[DFT-r2SCAN] AlCOSc (R-3m): vibrational free energy F_vib at T = 50 K = 78 meV per atom, vibrational free energy F_vib at T = 100 K = 77 meV per atom, vibrational free energy F_vib at T = 200 K = 72 meV per atom, vibrational free energy F_vib at T = 298 K = 60 meV per atom, vibrational free energy F_vib at T = 600 K = -9 meV per atom, vibrational free energy F_vib at T = 1000 K = -155 meV per atom
[DFT-r2SCAN] titanium monosilicide (Cmcm): vibrational free energy F_vib at T = 50 K = 55 meV per atom, vibrational free energy F_vib at T = 100 K = 54 meV per atom, vibrational free energy F_vib at T = 200 K = 46 meV per atom, vibrational free energy F_vib at T = 298 K = 30 meV per atom, vibrational free energy F_vib at T = 600 K = -59 meV per atom, vibrational free energy F_vib at T = 1000 K = -235 meV per atom
[DFT-r2SCAN] B6O16Si2Sr3 (P-1): vibrational free energy F_vib at T = 50 K = 107 meV per atom, vibrational free energy F_vib at T = 100 K = 106 meV per atom, vibrational free energy F_vib at T = 200 K = 100 meV per atom, vibrational free energy F_vib at T = 298 K = 89 meV per atom, vibrational free energy F_vib at T = 600 K = 27 meV per atom, vibrational free energy F_vib at T = 1000 K = -105 meV per atom
[r2SCAN+rVV10] Ba2SrGa2As4 (C2/m): vibrational free energy F_vib at T = 50 K = 22 meV per atom, vibrational free energy F_vib at T = 100 K = 17 meV per atom, vibrational free energy F_vib at T = 200 K = -9 meV per atom, vibrational free energy F_vib at T = 298 K = -45 meV per atom, vibrational free energy F_vib at T = 600 K = -201 meV per atom, vibrational free energy F_vib at T = 1000 K = -469 meV per atom
[DFT-r2SCAN] Ti3GeO8 (C222): vibrational free energy F_vib at T = 50 K = 75 meV per atom, vibrational free energy F_vib at T = 100 K = 74 meV per atom, vibrational free energy F_vib at T = 200 K = 68 meV per atom, vibrational free energy F_vib at T = 298 K = 55 meV per atom, vibrational free energy F_vib at T = 600 K = -19 meV per atom, vibrational free energy F_vib at T = 1000 K = -171 meV per atom
[DFT-r2SCAN] cubic hafnium(IV) nitride (I-43d): vibrational free energy F_vib at T = 50 K = 67 meV per atom, vibrational free energy F_vib at T = 100 K = 65 meV per atom, vibrational free energy F_vib at T = 200 K = 55 meV per atom, vibrational free energy F_vib at T = 298 K = 38 meV per atom, vibrational free energy F_vib at T = 600 K = -50 meV per atom, vibrational free energy F_vib at T = 1000 K = -222 meV per atom
[r2SCAN+rVV10] LaRhTe (F-43m): vibrational free energy F_vib at T = 50 K = 19 meV per atom, vibrational free energy F_vib at T = 100 K = 12 meV per atom, vibrational free energy F_vib at T = 200 K = -16 meV per atom, vibrational free energy F_vib at T = 298 K = -56 meV per atom, vibrational free energy F_vib at T = 600 K = -223 meV per atom, vibrational free energy F_vib at T = 1000 K = -505 meV per atom
[r2SCAN+U] AlCr2GaO6 (R3): vibrational free energy F_vib at T = 50 K = 81 meV per atom, vibrational free energy F_vib at T = 100 K = 80 meV per atom, vibrational free energy F_vib at T = 200 K = 76 meV per atom, vibrational free energy F_vib at T = 298 K = 65 meV per atom, vibrational free energy F_vib at T = 600 K = 0.0 meV per atom, vibrational free energy F_vib at T = 1000 K = -141 meV per atom
[DFT-r2SCAN] lithium zinc germanate (Pmn21): vibrational free energy F_vib at T = 50 K = 75 meV per atom, vibrational free energy F_vib at T = 100 K = 74 meV per atom, vibrational free energy F_vib at T = 200 K = 67 meV per atom, vibrational free energy F_vib at T = 298 K = 54 meV per atom, vibrational free energy F_vib at T = 600 K = -22 meV per atom, vibrational free energy F_vib at T = 1000 K = -177 meV per atom
[DFT-r2SCAN] antiperovskite Ca3OSn: vibrational free energy F_vib at T = 50 K = 35 meV per atom, vibrational free energy F_vib at T = 100 K = 32 meV per atom, vibrational free energy F_vib at T = 200 K = 16 meV per atom, vibrational free energy F_vib at T = 298 K = -11 meV per atom, vibrational free energy F_vib at T = 600 K = -136 meV per atom, vibrational free energy F_vib at T = 1000 K = -360 meV per atom
[DFT-r2SCAN] Ag2BaS4Ti (I222): vibrational free energy F_vib at T = 50 K = 30 meV per atom, vibrational free energy F_vib at T = 100 K = 24 meV per atom, vibrational free energy F_vib at T = 200 K = -1 meV per atom, vibrational free energy F_vib at T = 298 K = -36 meV per atom, vibrational free energy F_vib at T = 600 K = -185 meV per atom, vibrational free energy F_vib at T = 1000 K = -442 meV per atom
[DFT-r2SCAN] epsilon-diiron nitride: vibrational free energy F_vib at T = 50 K = 54 meV per atom, vibrational free energy F_vib at T = 100 K = 52 meV per atom, vibrational free energy F_vib at T = 200 K = 41 meV per atom, vibrational free energy F_vib at T = 298 K = 22 meV per atom, vibrational free energy F_vib at T = 600 K = -76 meV per atom, vibrational free energy F_vib at T = 1000 K = -263 meV per atom